Simulation summary

With rev-vdW-DF2//r²SCAN+rVV10, we obtain for the reaction Hf* + 4 F* + 2 CH4(g) → Hf vacancy + HfF2(CH3)2(g) + 2 HF(g) at a top Hf atom (originally bonded to 6 F) on HfF4(100) (1.52 nm² cell) (remark: r2SCAN+rVV10 missed its lab check on which materials etch) an overall reaction energy per atom removed of 7.26 eV. Calculations on the Al-vacancy pair (Al_{Si}–V_{O}) in alpha-quartz silica (No. 154) (charge +1, atom: O with 1 Si at 1.61 Å and 1 Al at 1.68 Å, 1.7 Å from the defect) with HSE06 ΔSCF on r²SCAN geometries (remark: such values missed their lab check; an unsure alignment) yield a core-level O 1s binding-energy shift (relative to the perfect crystal) of -0.01 eV. With DFT-r2SCAN, we obtain for a Zn atom (bonded to 4 O; 3.60 Å from the defect) at interstitial H (charge +1; as a hydroxyl; nearest metals Zn at 2.4 Å, In at 2.5 Å, In at 2.7 Å, In at 2.7 Å and Zn at 3.6 Å) in a-InGaZnO4 at a low density of 5.24 g/cm³ (remark: not checked against measurements; a learned potential made the glass; without the cell's charged background, about 0.2 eV higher per unit of positive charge; with the core hole its sign may differ) an initial-state Zn 1s binding-energy shift (relative to its element's mean in the defect-free film) of 0.17 eV and an initial-state Zn 1s binding-energy shift (relative to the same atom without the defect) of 0.12 eV. Calculations on an isolated slab with 2 metal-atom layers built from bulk ferroelectric Pca21 ZrO2 in the (100) orientation (polar axis c, with 2 × (O replaced by 2 F) on each face per 26 Å² cell) with one-shot HSE06 on r²SCAN+rVV10 orbitals and geometries (remark: this method missed its lab check; the k-mesh can miss a band edge) yield an ionisation energy (from the bulk band edge, mean of both faces) of 10.36 eV. Calculations on one Ar atom in hydrogen-containing amorphous carbon (36 at.% H, cell formula C96H54) (at one cell's lowest site, centred 2.64 Å from the nearest atom of the undisturbed glass, closest contact Ar to H 2.68 Å) with r²SCAN on r²SCAN+rVV10 geometries (remark: not checked against measurements; the glass is a bond-switching model) yield a solution energy (from the free gas, negative if bound) of -0.04 eV. Calculations on an As-on-N substitution (As_{N}) in beta-silicon nitride (on the N site with 3 Si neighbours at a mean 1.73 Å, net spin 0 μB at charge +2 and 1 μB at charge +1) with DFT-HSE06 (remark: one charge is never the lowest (negative U)) yield a transition level above valence band (+2/+1) of 1.69 eV and a transition level below conduction band (+2/+1) of 4.07 eV. Calculations on Er-doped tetragonal (P42/nmc) Hf0.5Zr0.5O2 with Er on 18.8% of cation sites and compensating vacancies on 4.69% of O sites (stress-free, one quasi-random Hf13Zr13Er6O61 cell) with DFT-HSE06 (remark: not checked against measurements; the tetragonal cell is distorted, and is tetragonal only on average; nearer to cubic than to tetragonal; 4f levels left out) yield a calculated band gap (counting any defect levels) of 5.60 eV. Calculations on thermal ALD of NbSi2 on its own Si-terminated (10-12) face with Nb(N(CH3)2)5 in the first half-cycle and SiH3CH3 in the second (doses: 10 Pa for 2 s then 100 Pa for 10 s, with 5 s purges) with a mean-field microkinetic model on RPBE//rev-vdW-DF2 (worse than guessing on published processes) (remark: this model missed its lab check; growth from the precursor alone may be false; the model has no sink for the precursor's carbon, so any that stays limits growth; saturation is unsure, as dense layers rebuild the surface; no growth of NbSi2, with solid SiC favoured; that may be false, as this functional puts deposition too far uphill) yield a net Nb growth per cycle (400 °C) of 0.00 atoms/nm² and a net Si growth per cycle (400 °C) of 0.00 atoms/nm². Calculations on the Bi-F pair (Bi_{Si}–F_{i}) in diamond cubic silicon (charge 0, C3v symmetry, local vibrational mode: the only one, mainly a stretch of Si-F) with DFT-r2SCAN yield a share of the mode's kinetic energy (on the defect's F) of 0.55, a share of the mode's kinetic energy (on a Si 1.72 Å from the defect's F) of 0.34 and an angle of the motion from a ⟨111⟩ direction (for the defect's F) of 0 degrees. Calculations on aqueous H2O2/H3O⁺ oxidation of the In-As bond in the InAs model cluster In(OH)2(H2O)-AsH2 (3 further explicit waters, etchant at 1 mol/L, its parts already together, multistep oxidation) with ωB97M-V/C-PCM//B3LYP-D4 (remark: this method missed its lab check; B3LYP-D4 and ωB97M-V disagree, so the saddle may be misplaced; probably too high, as this functional overestimates saddles with a long O-O bond; the metal has fewer neighbors than in many solids, so may react far more easily than its film; the metal may hold too few waters; ωB97M-V's barriers on metals are below measured ones) yield a Gibbs energy barrier at 25 °C (largest rise from the reactants or any minimum reached first, even off the path) of 145.0 kJ/mol and a log10 of the Eyring rate per bond in s⁻¹ (25 °C, 1 mol/L of preassociated etchant) of -12.6. Calculations on Sc(CH3C(O)CHC(CH2)O)(acac)2 adsorbed on Al/Sc-terminated Al3Sc(111) (acac: acetylacetonate) with rev-vdW-DF2 yield a net Bader charge on the adsorbate of -3.94 e, a work function change on adsorption (one adsorbate per 2.03 nm²) of -0.92 eV and a highest harmonic wavenumber of the adsorbate of 3108 cm-1. Calculations on gaseous InF (name: indium monofluoride) with ωB97M-V//ωB97X-D3(BJ) yield a change in the cation's energy on relaxing from the neutral's geometry of -0.06 eV and a change in the anion's energy on relaxing from the neutral's geometry of -0.04 eV.